Calculated properties

Within HSE06, the (010) face of MgCd4Se5 (Cm, no. 8) (film 6.4 angstroms in thickness) is found to have a surface energy γ of 0.37 J/m².

A neutral O interstitial in Ru4Rh5 (I4/mmm) (27-atom cell) was studied in PBEsol, where its density of states within about 0.4 eV of the Fermi energy equals 0.925 states/eV per atom.

A V_Rh^× center in Mg4Rh2PtAu (R-3m, no. 166) (32-site supercell) was studied in r2SCAN, where its mean outward NN displacement Δr around the defect equals -0.023 Å and its maximum displacement of a host atom from its unrelaxed position equals 0.047 Å.

Within PBEsol, Rb3RhCl2F4 (C2/m, no. 12) is found to have a maximum zone-centre phonon frequency ω_max of the modelled cell of 497.5 1/cm.

Within PBEsol, the (110) face of Ba4CuZn (P4/mmm, no. 123) (film 11.3 angstroms in thickness) is found to have a surface energy γ of 0.41 J/m².

A Pb_Ti center in corundum-type Ti2O3 (R-3c, no. 167) (substituted fraction x = 1/16) was studied in PET-OMAD-S (machine-learned potential), where its substitutional energy equals 5.40 eV.

Within r2SCAN, SrLaPt2P2 (P-3m1, no. 164) is found to have an atomic volume of 21.6 Å³ per atom.

Within HSE06+D3(BJ), a Si_As center (site 1 of 4) in anorpiment (As2S3) (P-1, no. 2) (substituted fraction x = 1/16) is found to have a theoretical largest eigenvalue gap in the neighborhood of the Fermi level of 1.589 eV, a theoretical electronic gap between occupied and empty levels of 1.589 eV, a net spin magnetization integrated over the cell of 1 μB and a largest on-site spin moment of 0.256 μB. In the lab, undoped As2S3 (amorphous, glass) shows a band gap of 2.4 eV (approximate value).